DFT results

Calculations on the reaction MoHCp2* → MoH(Cp)* + (Cp)* on Mo(111) with harmonic transition-state theory on optB88-vdW//rev-vdW-DF2 (remark: the same calculation in rev-vdW-DF2 missed its lab check on barriers; the barrier may be too low, as DFT didn't follow the whole path; the barrier may be far too high, as the path may not begin at the reactant's lowest pose) yield a log₁₀ of the forward rate constant kf (s⁻¹) at 200 °C of 4.8, a log₁₀ of the forward rate constant kf (s⁻¹) at 300 °C of 6.1, a log₁₀ of the forward rate constant kf (s⁻¹) at 400 °C of 7.0 and a log10(k_rev/s⁻¹) at 300 °C, per site at unit coverages of 0.1.
Calculations on a mercury-for-silicon substitution (HgSi) in β-Si3N4 [P63/m] (ground-state structure at each charge state q) with HSE06 (remark: the supercell may bias an open shell's anisotropy; not checked against measurements) yield a strain derivative of the defect formation energy, dE_f/dε, for biaxial tension in the (001) plane, q = -1, EF at the VBM of -341 meV/%, a lowest slope of formation energy vs. tensile strain among defect orientations, uniaxial stress along [100], charge -1, Fermi level at the valence band maximum of -173 meV/% and a formation energy change per unit tensile strain under [100] uniaxial stress, highest value over orientations, q = -1, EF at the valence band maximum of -23 meV/%.
With transition-state theory on ωB97M-V//r2SCAN+rVV10, we obtain for the reaction [C4H10N]* + HfCp(NMe2)3 → NMe2* + [C4H10N]Hf(C5H5)(NMe2)2 (HfCp(NMe2)3 = (cyclopentadienyl)tris(dimethylamido)hafnium) at a full inhibitor layer of butylamine (bound by BuNH2 + OH* → C4H10N* + H2O; 4.2 per nm²), less one molecule per cell, on amorphous HfO2 with 6.7 OH/nm² (surface cell area 1.19 nm², p = 10 Pa) (remark: not checked against measurements; from a constrained structure, not a true saddle; in the adsorbed product the ligand only bridges to the surface; one patch of a glass that a learned potential made; the constraint may raise the top; with estimated vibrations) a common logarithm of the rate coefficient for the reverse process (per second) at 250 °C of 8.8.
Calculations on the anatase polymorph of TiO2 with 1 O-site vacancy and substitution of 2 Ti by Al per 12 formula units (SQS, no configurational averaging, zero stress, space group: P1, axes: ideal anatase cell, a ≤ b) with PBEsol on r2SCAN+rVV10 geometries (remark: not checked against measurements) yield a ⟨Z*aa⟩ of Ti of 6.01 e, a site-averaged b-axis Born effective charge of titanium of 5.42 e, a mean Born effective charge Z*cc of Ti of 5.39 e, a ⟨Z*aa⟩ of Al of 3.75 e, a site-averaged b-axis Born effective charge of aluminum of 3.55 e and a mean Born effective charge Z*cc of Al of 3.42 e.
Calculations on Sn-substituted HfO2 in the antipolar orthorhombic Pbca structure (6.25% of cation sites) with uncompensated vacancies on 3.12% of the O sublattice (fully relaxed, single Hf30Sn2O62 SQS) with r2SCAN+rVV10 (remark: not checked against measurements) yield a total energy relative to the ferroelectric orthorhombic phase (Pca21) of -15.0 meV per formula unit.
With HISS, we obtain for F on O's site in amorphous InGaZnO4 (at an O site originally bonded to Ga at 1.83 Å, In at 2.11 Å, In at 2.18 Å, In at 2.27 Å, Fermi level at the conduction band minimum, against ½F2 and ½O2) (remark: a learned potential made the glass; not checked against measurements; one site in one model) an E^f (q = +1) of -0.17 eV.
With r2SCAN+rVV10, we obtain for o-HfO2 (Pca2₁, polar) with 1.56% of O sites vacant and uncompensated (Hf32O63 cell, energetically most favorable orientation of this phase when held to the polar phase's (111) plane at +2% equibiaxial strain) a Hf effective coordination number of 6.6, an average bond distance of Hf to its bonded neighbors of 2.140 angstrom, an O effective coordination number of 3.4 and an average bond distance of O to its bonded neighbors of 2.140 angstrom.
With r2SCAN + SOC + Boltzmann transport with a constant mean free path, we obtain for KRh2P2 [I4/mmm] (cell and coordinates from the r²SCAN meta-GGA) (remark: not checked against measurements) a three-axis-averaged transverse orbital Δρ/ρ(0) at Bℓ = 100 T nm (ℓ the mean free path) of 0.66 %, a three-axis-averaged transverse orbital Δρ/ρ(0) at Bℓ = 1000 T nm (ℓ the mean free path) of 28 %, an orbital LMR at B × MFP = 100 T nm (mean of three axes) of 0.29 % and an orbital LMR at B × MFP = 1000 T nm (mean of three axes) of 14 %.
With RPBE//r2SCAN+rVV10, we obtain for the reaction GeCl4(g) → GeCl3* + Cl* (dissociative adsorption; GeCl3 goes to the Si atom and Cl to the Ge atom) at neighbouring atoms of two dimers in one row (bare Si and bare Ge) on Si(001)-(2×1) with all other surface sites capped by H (2.36 nm² simulation cell) (remark: r2SCAN+rVV10 missed its lab check on barriers; a lower path may exist) an activation energy from the adsorbed state of 0.42 eV, an apparent barrier referenced to separated reactants of 0.64 eV, an activation energy of the reverse reaction of 2.52 eV and an overall kinetic barrier (largest cumulative energy climb between any state and a later one) of 0.64 eV.
Calculations on a Zn atom (bonded to 4 O; 2.69 Å from the defect) (the lower in shift of 2 such) at interstitial H (charge -1; as H on metal; nearest metals Zn at 1.6 Å, Zn at 1.7 Å, Zn at 2.7 Å, Zn at 2.7 Å and Zn at 2.8 Å) in a-InZnO (In:Zn = 1:5) with r2SCAN (remark: not checked against measurements; a learned potential made the glass; usually not the lowest form at this charge; without the cell's charged background, about 0.2 eV higher per unit of positive charge; with the core hole its sign may differ) yield an initial-state Zn 1s binding energy relative to the average for zinc in the defect-free film of -0.20 eV and a ΔEB(Zn 1s, initial state) with respect to the same site in the defect-free cell of -0.11 eV.
With detailed balance with unit sticking on rev-vdW-DF2, we obtain for CH3NH2* on the Si-terminated RhSi(011) surface (MnP structure type, axes b < a < c) (remark: this method missed its lab check on binding energies) a log10 of the desorption rate constant in s⁻¹ at 200 °C of 2.3, a log10 of the desorption rate constant in s⁻¹ at 300 °C of 4.7 and a log10 of the desorption rate constant in s⁻¹ at 400 °C of 6.4.
With r2SCAN-D4/SMD//B3LYP-D4, we obtain for F⁻ attack on a Si(OH)3-OSi(OH)3 cluster representing SiO2 with Si–O bond rupture in aqueous medium (1 further explicit water, etchant at 1 mol/L, associative path) (remark: this method missed its lab check; with so few waters the separated reactants lie too high, so the etchant seems too reactive) a reactant-complex free energy at 25 °C, referenced to the free reactants of -48.3 kJ mol⁻¹, a Gibbs free energy of the first transition state (Si-F bond formation) relative to the separated reactants at 25 °C of -15.9 kJ mol⁻¹, a ΔG(INT) vs. separated reactants (adduct, 25 °C) of -31.2 kJ mol⁻¹, a G_rel(TS2) at 25 °C (Si–O bond rupture, isolated reactants = 0) of 2.2 kJ mol⁻¹ and a ΔG of the product complex vs. separated reactants (25 °C) of -23.5 kJ mol⁻¹.
With HSE06 on r2SCAN geometries, we obtain for an O atom (neighbours Ga at 1.84 Å (which has 4 O), In at 2.15 Å (6 O), In at 2.22 Å (4 O); 5.13 Å from the defect) at an O vacancy (charge +1; the missing O was bonded to 1 In, 1 Ga and 1 Zn; nearest metals Zn at 2.1 Å, In at 2.4 Å, Ga at 2.4 Å, Ga at 2.6 Å and Zn at 3.2 Å) in amorphous InGaZnO_x (In/Ga/Zn molar ratio 3/2/1) (remark: a learned potential made the glass; this form is never the stable one in HSE06) a Ns↑ − Ns↓ in the atom's PAW sphere of 0.005 electrons and an α minus β p-electron population in the atom's PAW sphere of 0.075 electrons.
Calculations on the gas-phase reaction Si(OCH3)3(CH2CH2CH3) + Si(NH2)4 → Si(NH2)(OCH3)2(CH2CH2CH3) + Si(NH2)3(OCH3) (second reactant: a molecular model of an amino group; surface modeled: silicon nitride) with ωB97X-D3(BJ) yield a relative entropy ΔS of the singlet TS in step 2 of 2 at 298 K and 1 bar (separated reactants as zero) of -203.0 J/(mol K) and a ΔZPVE (TS minus isolated reactants, singlet PES, step 2 of 2) of 8.5 kJ mol⁻¹.
Calculations on MgIn3 [Pm-3m] (orientation-averaged, single crystal, diffuse surface scattering (p = 0)) with r2SCAN + SOC + a Boltzmann size-effect model (remark: not checked against measurements; its bulk resistivity comes from a calculation that missed its lab check) yield a square-wire resistivity at 295 K and 5 nm linewidth of 27.5 μΩ cm, a square-wire resistivity at 295 K and 10 nm linewidth of 17.8 μΩ cm, a square-wire resistivity at 295 K and 20 nm linewidth of 12.8 μΩ cm and a square-wire resistivity at 295 K and 50 nm linewidth of 9.96 μΩ cm.
With rev-vdW-DF2, we obtain for adsorbed layer of P atoms on Si-terminated Mo5Si3(110) (periodic surface cell of 1.01 square nanometres) (remark: not checked against measurements) a ΔEf per adsorbate at 1.0 nm^-2 vs. PH3(g) and H2(g), mean of -1.35 eV, a ΔEf per adsorbate at 4.0 nm^-2 vs. PH3(g) and H2(g), mean of -1.26 eV, a ΔEf per adsorbate at 6.0 nm^-2 vs. PH3(g) and H2(g), mean of -1.12 eV, a ΔEf per adsorbate at 8.0 nm^-2 vs. PH3(g) and H2(g), mean of -0.87 eV, a ΔEf per adsorbate at 11.9 nm^-2 vs. PH3(g) and H2(g), mean of -0.60 eV and a ΔEf per adsorbate at 13.9 nm^-2 vs. PH3(g) and H2(g), mean of -0.52 eV.
Calculations on a surface Al atom (bonded to 4 O and F, and to O of the adsorbate; 1.7 Å below the adsorbate-free surface's top heavy atom) beside intact adsorbed acetic acid on amorphous Al2O3 surface at a coverage of 7.2 F atoms per nm² (at a coverage of 0.90/nm²) with r2SCAN ΔSCF on r2SCAN+rVV10 geometries (remark: its lab check passed, but had no case like this; one small patch, and a learned potential made the glass; the surface is metastable, as it has a lower form) yield an Al 2p3/2 binding energy shift relative to the substrate peak of 0.71 eV, an Al 2p3/2 BE shift from the substrate line (initial-state part only) of 0.55 eV and a final-state (screening) contribution to the Al 2p3/2 binding energy shift from the substrate line of 0.16 eV.
Calculations on gaseous HfF4(NCMe) (name: (acetonitrile)tetrafluorohafnium) with B2GP-PLYP-D3(BJ)//ωB97X-D3(BJ) (remark: not checked against measurements) yield an adiabatic ionization energy (rearranged cation) of 11.33 eV, an adiabatic electron affinity EA_ad of 0.70 eV and a first VDE of the corresponding monoanion of 2.68 eV.
With PBEsol, we obtain for perovskite-type SrTiO3 in which sodium replaces 1 of the strontium atoms and fluorine replaces 1 of the oxygen atoms in 4 formula units (zero-stress geometry with Cm symmetry, lowest-energy atomic arrangement found, axes chosen so that apc ≤ bpc ≤ cpc) (remark: not checked against measurements; the cell is polar, so this may be a frozen ferroelectric's response; its symmetry isn't settled; omits the quantum motion that keeps real SrTiO3 non-polar; includes local shifts around the defects) a formal-charge ionic polarization of 17.0 μC/cm2.
Calculations on an In atom (bonded to 6 O at 2.08 to 2.40 Å) in amorphous In-Ga-Zn oxide (In:Ga:Zn = 2:1:2) (defect-free, quenched sample 1) with r2SCAN with semicore states (remark: such values missed their lab check, which had only other elements; a learned potential made the glass) yield a C_Q(¹¹⁵In) of 260 MHz.
With LDA, we obtain for HfO2 in the tetragonal P42/nmc phase with 6.25% gadolinium and 6.25% tantalum substitution on the cation sublattice (fully relaxed, single Hf28Gd2Ta2O64 SQS) (remark: the same calculation in r2SCAN+rVV10 missed its lab check; the tetragonal cell is distorted, and is tetragonal only on average) a total energy relative to the ferroelectric orthorhombic phase (Pca21) of 39.3 meV per formula unit.
With PBEsol, we obtain for L10 TiGa [P4/mmm] (cell and coordinates from the r²SCAN meta-GGA) an average Fermi velocity of 4.71 ×10⁵ m/s.
With optB88-vdW//rev-vdW-DF2, we obtain for PF2(ads) → PF(ads) + F(ads) on CoSi(100) with mixed Co/Si termination (remark: the same calculation in rev-vdW-DF2 missed its lab check) an activation energy (Ea) relative to the adsorbed reactant state of 0.33 eV.
Calculations on the initial uptake of pentakis(dimethylamido)tantalum after the inhibitor acetylacetone (enol) (100 Pa; a full layer wherever it stays) on Ru(0001) (clean) vs. a-SiO2 (4.1 OH nm⁻²) (precursor pressure of 10 Pa) with transition-state theory on r2SCAN+rVV10 (no better than guessing on published processes) (remark: this method missed its lab check on sticking probabilities; first steps on ideal surfaces, not a film's selectivity; one patch of a glass that a learned potential made; the slab has a lower form; this approach missed its lab check on selectivity; uptake on Ru(0001) is rough) yield a base-10 logarithm of the uptake rate on Ru(0001) relative to SiO2 at 150 °C of -9.8, a base-10 logarithm of the uptake rate on Ru(0001) relative to SiO2 at 250 °C of -9.9 and a base-10 logarithm of the uptake rate on Ru(0001) relative to SiO2 at 350 °C of -10.0.
With r2SCAN, we obtain for a recoil event initiated on the carbon sublattice of C [Fd-3m] (4-fold coordinated by C, 184 atoms in the cell, 0 K, knock-on direction ≈3° from [100] and 52° from an outward bond vector, C atom 3.5 Å ahead and 0.2 Å off that line, one run with recoil energy 32.6 eV) (remark: not checked against measurements) a trajectory maximum of E_pot − E_pot(perfect crystal) of 29.76 eV.
Calculations on the etch step (*O)2Si(OH)2 + HF(g) → (*O)SiF(OH)2 + *OH (HF breaking the Si-O back bond) on hydroxylated low-quartz SiO2(0001) with 9.7 geminal Si-OH per nm² (in-plane supercell area: 1.44 nm2) with transition-state theory on rev-vdW-DF2//r2SCAN+rVV10 (remark: r2SCAN+rVV10 missed its lab check on barriers) yield a lg(r/s⁻¹) per free surface site at 25 °C, starting from the gas at a pressure of 1 Torr of -15.6, a lg(r/s⁻¹) per free surface site at 250 °C, starting from the gas at a pressure of 1 Torr of -7.9, a lg(r/s⁻¹) per free surface site at 600 °C, starting from the gas at a pressure of 1 Torr of -3.7, a base-10 logarithm of the forward rate constant in s⁻¹ at 25 °C, with the adsorbed state as the initial state of -13.8, a base-10 logarithm of the forward rate constant in s⁻¹ at 250 °C, with the adsorbed state as the initial state of -2.5 and a base-10 logarithm of the forward rate constant in s⁻¹ at 600 °C, with the adsorbed state as the initial state of 3.6.
Calculations on CH2C(C)C(C)CH(ads) → CH2CC(ads) + CHCC(ads) on Ru(10-11) with rev-vdW-DF2 yield a r‡(C–C), breaking bond of 2.05 angstrom, a magnitude of the TS imaginary frequency with the slab atoms held fixed of 520 cm^-1, a net Bader charge of the adsorbate at the transition state of -1.55 e and a ΔZPE‡ (forward) of -0.09 eV.
With r2SCAN + T-matrix and Boltzmann transport, we obtain for a tungsten-for-silicon substitution (WSi) in 4H-SiC [P63mc] (4H polytype, quasicubic silicon site, +2 charge state, defect density 1 × 10²⁰ cm⁻³, without phonon-electron scattering) (remark: this method missed its lab check on dopants that give free carriers) a mean phonon-defect scattering rate at 2 THz (mass perturbation only) of 3.5 ns⁻¹, a mean phonon-defect scattering rate at 3 THz (mass perturbation only) of 40 ns⁻¹, a mean phonon-defect scattering rate at 4 THz (mass perturbation only) of 600 ns⁻¹, a mean phonon-defect scattering rate at 6 THz (mass perturbation only) of 140 ns⁻¹, a mean phonon-defect scattering rate at 8 THz (mass perturbation only) of 62 ns⁻¹ and a mean phonon-defect scattering rate at 12 THz (mass perturbation only) of 67 ns⁻¹.
Calculations on TiRh3 [Pm-3m] with RPBE (remark: not checked against measurements) yield a resistivity–mean free path product, constant-λ approximation of 7.13 ×10⁻¹⁶ Ω m².
Calculations on IrH(CO)3(ads) → IrH(CO)2(ads) + CO(ads) on Ir(111) with rev-vdW-DF2 (remark: this method puts whole depositions too far uphill) yield a ΔE of reaction with adsorbates at infinite separation of -0.48 eV.
Calculations on a C atom (in C4H10Ga; bonded to 3 H and C; one of 2 alike) of reacted GaEt3 (split into C4H10Ga (on Al and Ni) and C2H5 (on Al and Ni)) on bare NiAl(110) (coverage 1.08 per nm²) with r2SCAN on r2SCAN+rVV10 geometries (remark: other products may be lower) yield a ground-state partial charge on C from Bader analysis of 0.06 e, a q_Bader(C) with the core hole (hole charge included) of -1.08 e and an extra electrons in the adsorbate's Bader volumes with the core hole relative to the ground state (overestimate of charge transfer) of 0.56.
Calculations on gaseous InH3(SMe2) (name: (dimethyl sulfide)trihydridoindium) with ωB97M-V//ωB97X-D3(BJ) (remark: not checked against measurements; DFT may falsely share the charge between the ion's pieces) yield an adiabatic ionization potential (cation consists of loosely bound fragments) of 8.26 eV.